First-principles data

(101̄1)-oriented Cr₂Pd₂C surface (space group R3̄m), 7.2 Å film by r2SCAN+rVV10 (remark: doubtful: the run may have ended in a false, metastable or unconverged electronic or spin state) -> net spin moment 0.9 Bohr magnetons per atom
(112̄0)-oriented CoAg₃Cu₂ surface (space group P3m1), 8.2 Å film by r²SCAN -> net spin moment 0.3 Bohr magnetons per atom
Co₂PtNi₂ (space group I4/mmm) by HSE03 (remark: doubtful: the run may have ended in a false, metastable or unconverged electronic or spin state) -> net spin moment 1.2 Bohr magnetons per atom
CoNi₄ (space group I4/m) by HSE06 -> net spin moment 1.1 Bohr magnetons per atom
(001)-oriented Pt₄NiCu₄ surface (space group I4/mmm), 3.7 Å film by PBEsol -> net spin moment 0.2 Bohr magnetons per atom
Ni₅In (space group Cmmm) by r²SCAN -> net spin moment 0.4 Bohr magnetons per atom
(100)-oriented U₂Ni₂In surface (space group P4/mbm), 11.2 Å film by LDA (remark: doubtful) -> net spin moment 0.3 Bohr magnetons per atom
(110)-oriented TiMoAl₄ surface (space group Imma), 8.2 Å film by HSE06 -> net spin moment 0.1 Bohr magnetons per atom